[r2SCAN on r2SCAN+rVV10 geometries] (2×2)-O_hcp/Ru(0001) at θ_O = 0.25, Cl atom (bonded to Ta; one of 2 alike) of intact adsorbed TaCl5, at a coverage of 0.99/nm²: ground-state q_Bader(Cl) = -0.53 e, net Bader charge of the core-ionized chlorine atom, core-hole charge included = 0.03 e, increase in the adsorbate's Bader electron population with the core hole (an overestimate of the charge transfer) = 0.84, range (max − min) of Cl 2p3/2 shifts over like atoms in the initial-state approximation = 0.13 eV
[r2SCAN on r2SCAN+rVV10 geometries] zinc-blende ZnS(110), with one H2S for each top Zn, a third of them split into SH and H, Cl atom (in ClMoO2; bonded to Mo) of the adsorbed product of the step S-H* + MoO2Cl2 → S-MoO2Cl* + HCl, coverage 0.82 per nm² (remark: the surface is metastable, as it has a lower form; the product may have lower forms): ground-state q_Bader(Cl) = -0.51 e, net Bader charge of the core-ionized chlorine atom, core-hole charge included = 0.11 e, increase in the adsorbate's Bader electron population with the core hole (an overestimate of the charge transfer) = 0.30
[r2SCAN on r2SCAN+rVV10 geometries] bare m-HfO2(-111) surface, Cl atom (in Cl2Hf; bonded to Hf) of the adsorbed product of the step HfCl3* → HfCl2* + Cl* (earlier: HfCl4 dissociates at its bond to Cl), at a coverage of 0.76/nm² (remark: the product may have lower forms): ground-state q_Bader(Cl) = -0.62 e, net Bader charge of the core-ionized chlorine atom, core-hole charge included = 0.12 e, increase in the adsorbate's Bader electron population with the core hole (an overestimate of the charge transfer) = 0.28
[r2SCAN on r2SCAN+rVV10 geometries] bare wurtzite ZnO(10-10) surface, Cl atom (bonded to 3 Zn of the surface) of the adsorbed product of the step MoO2Cl* → MoO2* + Cl* (earlier: MoO2Cl2 dissociates at its bond to Cl), at a coverage of 0.75/nm² (remark: the product may have lower forms): ground-state q_Bader(Cl) = -0.62 e, net Bader charge of the core-ionized chlorine atom, core-hole charge included = 0.03 e, increase in the adsorbate's Bader electron population with the core hole (an overestimate of the charge transfer) = 0.30
[r2SCAN on r2SCAN+rVV10 geometries] bare W(110), Cl atom (in Cl2Si; bonded to Si, and to W of the surface) of reacted Si2Cl6 (split into ClSi (on W), Cl2Si (on W) and 3 × Cl (on W)), coverage 0.88 per nm² (remark: other products may be lower): ground-state q_Bader(Cl) = -0.69 e, net Bader charge of the core-ionized chlorine atom, core-hole charge included = -0.09 e, increase in the adsorbate's Bader electron population with the core hole (an overestimate of the charge transfer) = 0.80
[r2SCAN on r2SCAN+rVV10 geometries] bare Cu(111) surface, Cl atom (bonded to 3 Cu of the surface; one of 3 alike) of reacted SnCl4 (split into Cl2Sn (on Cu) and 2 × Cl (on Cu)), at a coverage of 1.14/nm² (remark: other products may be lower): ground-state q_Bader(Cl) = -0.55 e, net Bader charge of the core-ionized chlorine atom, core-hole charge included = -0.03 e, increase in the adsorbate's Bader electron population with the core hole (an overestimate of the charge transfer) = 0.60, range (max − min) of Cl 2p3/2 shifts over like atoms in the initial-state approximation = 0.28 eV
[r2SCAN on r2SCAN+rVV10 geometries] pristine RuAl(110), Cl atom (in Cl4W; bonded to W; one of 2 alike) of reacted WCl6 (split into Cl4W (on Al and Ru) and 2 × Cl (on Al and Ru)), at a coverage of 1.00/nm² (remark: other products may be lower): ground-state q_Bader(Cl) = -0.49 e, net Bader charge of the core-ionized chlorine atom, core-hole charge included = 0.03 e, increase in the adsorbate's Bader electron population with the core hole (an overestimate of the charge transfer) = 0.88, range (max − min) of Cl 2p3/2 shifts over like atoms in the initial-state approximation = 0.07 eV
[r2SCAN] TiN (space group Fm-3m), interstitial Cl, another low site, Cl takes a site of N and pushes that atom out, Cl next to 6 Ti and 10 N, host N displaced off the lattice sites, 0.13 Å from the nearest ideal N site: Bader charge on Cl = -0.87 e, volume of the Cl atom's Bader basin = 15.5 Å^3
[r2SCAN on r2SCAN+rVV10 geometries] Si(111), with one OH on each top Si atom, Cl atom (in Cl3Hf; bonded to Hf; one of 3 alike) of the adsorbed product of the step O-H* + HfCl4 → O-HfCl3* + HCl, coverage 0.87 per nm² (remark: an idealized termination; the product may have lower forms): ground-state q_Bader(Cl) = -0.61 e, net Bader charge of the core-ionized chlorine atom, core-hole charge included = 0.10 e, increase in the adsorbate's Bader electron population with the core hole (an overestimate of the charge transfer) = 0.19, range (max − min) of Cl 2p3/2 shifts over like atoms in the initial-state approximation = 0.26 eV
[r2SCAN on r2SCAN+rVV10 geometries] Mo(110)-(2×1) with 0.5 ML of O in threefold hollow sites, Cl atom (bonded to Al, and to Mo of the surface; one of 2 alike) of intact adsorbed AlCl3, at a coverage of 0.89/nm² (remark: at best metastable, as a reacted form is lower): ground-state q_Bader(Cl) = -0.74 e, net Bader charge of the core-ionized chlorine atom, core-hole charge included = -0.08 e, increase in the adsorbate's Bader electron population with the core hole (an overestimate of the charge transfer) = 0.35, range (max − min) of Cl 2p3/2 shifts over like atoms in the initial-state approximation = 0.07 eV
[r2SCAN on r2SCAN+rVV10 geometries] hydroxylated monoclinic ZrO2(-111), with 4.5 bridging OH per nm², Cl atom (bonded to Zr of the surface) of reacted Cl2 (split into Cl (on Zr) and ClHO (with OH from the slab, on Zr)), coverage 0.75 per nm² (remark: other products may be lower): ground-state q_Bader(Cl) = -0.70 e, net Bader charge of the core-ionized chlorine atom, core-hole charge included = 0.02 e, increase in the adsorbate's Bader electron population with the core hole (an overestimate of the charge transfer) = 0.29
[r2SCAN on r2SCAN+rVV10 geometries] α-cristobalite SiO2(101) with 4.9 single silanols per nm², Cl atom (in Cl3Hf; bonded to Hf; accepting an H bond from O; one of 3 alike) of the adsorbed product of the step O-H* + HfCl4 → O-HfCl3* + HCl, coverage 0.61 per nm² (remark: the product may have lower forms): ground-state q_Bader(Cl) = -0.63 e, net Bader charge of the core-ionized chlorine atom, core-hole charge included = 0.09 e, increase in the adsorbate's Bader electron population with the core hole (an overestimate of the charge transfer) = 0.16, range (max − min) of Cl 2p3/2 shifts over like atoms in the initial-state approximation = 0.40 eV